Simulation summary

Within DFT-LDA, yttrium-doped wurtzite Al₀.₇₅Sc₀.₂₅N (4.17% of cation sites) (σ = 0, single SQS configuration, Al₃₄Sc₁₂Y₂N₄₈) is found to have a longitudinal sound speed along c at open circuit of 8.81 km/s. C replacing Si in quartz (silica) (P3₂21) (charge +1, C1 symmetry, local vibrational mode: the 2nd highest of 2) was studied in HSE06 at r2SCAN's lattice (remark: its lab check passed, but had no case like this), where its harmonic wavenumber equals 1548 cm-1. one Nb atom on a perfect, vacancy-free 1H-WSe₂ ML sheet (freestanding) was studied in r2SCAN+rVV10 (remark: this method missed its lab check), where its energy relative to the free atom (at the transition state for passing through) equals -0.84 eV and its energy relative to bulk Nb (at the transition state for passing through) equals 5.92 eV. Within rev-vdW-DF2, cyclo[CH(SiI₃)CHCHCHCH](ads) → Cp(ads) + SiI₃(ads) on the Si-terminated (111) surface of C54-TiSi₂ (remark: a lower path, on which other bonds change too, may exist) is found to have a Si-C distance in the transition state (breaking bond) of 2.52 Å, a magnitude of the transition state's imaginary frequency (rigid slab) of 66 cm-1, a net Bader charge on the adsorbate in the transition state of -0.85 e and a zero-point correction to the forward barrier of -0.05 eV. Within HSE06 hybrid DFT, Cd replacing Al in monoclinic ordered In₀.₁₂₅Al₀.₈₇₅N (Cm) (ordered-alloy cell, site 2a, N coordination number 4, mean distance to these N atoms 1.91 Å, with elemental reference states as the atomic chemical potentials) (remark: not checked against measurements) is found to have a formation energy with Fermi level in mid gap of 4.70 eV, a most stable charge with Fermi level in mid gap of -1 e, a formation energy with Fermi level at valence band top (charge 0) of 6.06 eV and a formation energy with Fermi level at valence band top (charge -1) of 6.97 eV. Within transition-state theory on rev-vdW-DF2//r2SCAN+rVV10, the reaction Hf(NEtMe)4 → C12H31HfN4* + H* (by C-H scission; Hf(NEtMe)4 = tetrakis(ethylmethylamido)hafnium) at a full inhibitor layer of acetic acid (bound by AcOH → C2H3O2* + ½ H2; 6.7 per nm²), less one molecule per cell, on clean copper (111) surface (surface cell area 1.48 nm², p = 10 Pa) (remark: not checked against measurements; a product has no bond to the surface, and might desorb; an unconfirmed saddle; assumes that the H is carried off; the inhibitors move aside, over an unknown barrier; with estimated vibrations) is found to have a log10 of the net rate per site in s⁻¹, ignoring competing reactions (150 °C) of -14.6, a log10 of the net rate per site in s⁻¹, ignoring competing reactions (250 °C) of -12.6 and a log10 of the net rate per site in s⁻¹, ignoring competing reactions (350 °C) of -11.2. Within r2SCAN meta-GGA, an In atom (bonded to 6 O; to 5 O without the defect; 3.35 Å from the defect) at an O vacancy holding one H (charge +1; as H on metal; the missing O was bonded to 2 In and 1 Zn; nearest metals In at 1.8 Å, Zn at 1.9 Å, In at 2.1 Å, In at 3.3 Å and Zn at 3.4 Å) in amorphous oxide with a metal composition of In:Ga:Zn = 3:1:1 (remark: not checked against measurements; a learned potential made the glass; includes a lasting rearrangement of the glass; without the cell's charged background, about 0.2 eV higher per unit of positive charge; with the core hole its sign may differ) is found to have an initial-state In 1s binding-energy shift (relative to its element's mean in the defect-free film) of 0.38 eV and an initial-state In 1s binding-energy shift (relative to the same atom without the defect) of -0.09 eV. Within DD-PBE0 on HSE06 geometries, the complex formed by C replacing O and a missing O atom in monoclinic ordered Hf₀.₅Zr₀.₅O₂ (Pc) (polar orthorhombic phase, Hf and Zr in alternate (001) planes, charge +1, spin 1/2, on the O site with 2 Hf and 2 Zr at a mean 2.19 Å and the O site with 2 Hf and 2 Zr at a mean 2.19 Å, about C1 symmetry, nucleus: Hf with 5 O at 2.04 to 2.20 Å and 1 C at 2.19 Å, 2.19 Å from the atom with the most spin) (remark: this charge is never the stable one; the isotropic part lacks core polarization) is found to have an isotropic ¹⁷⁷Hf hyperfine coupling a of -21.3 MHz and an axial ¹⁷⁷Hf hyperfine coupling b (A∥ = a + 2b) of 0.94 MHz. Within r2SCAN meta-GGA, the intrinsic stacking fault on (111) in a random diamond-cubic Ge0.917Sn0.083 alloy (without segregation) is found to have an expansion normal to the fault of 0.034 Å. Within HSE06-D3//r2SCAN+rVV10, Hf(NEtMe)4 adsorbed on 4H-SiC(0001), with one OH on each top Si atom (coverage 0.56 × 10¹⁴ cm⁻², molecular state) (remark: not checked against measurements; an idealized termination) is found to have an adsorption energy (negative if bound) of -0.78 eV. Within HISS, oxygen interstitial in low-density a-InGaZnO₄ with a density of 5.24 g cm⁻³ (site giving a peroxo group in the 0 state, bound through one O to two In at 2.18 and 2.21 Å and through the other to Ga at 1.96 Å and In at 2.22 Å) (remark: a learned potential made the glass; not checked against measurements, and a related check on crystals missed; one site in one model) is found to have a transition level below conduction band (0/-2) of 1.71 eV and a transition level above valence band (0/-2) of 1.74 eV. Within LAK, A15 Zr₃Au (r²SCAN geometry) is found to have a mean Fermi velocity of 3.87 ×10⁵ m/s.